First-principles data

Q: What does PBE+D3(BJ) give for a 2D form of SnZnS2 (remark: doubtful)?
A: The E_vac − E_CBM is 4.24 eV.

Q: What does DFT (PBEsol) give for the (110) surface of SiTe2 [I-42d] (15.5 Å film)?
A: The E_vac − E_CBM is 4.53 eV.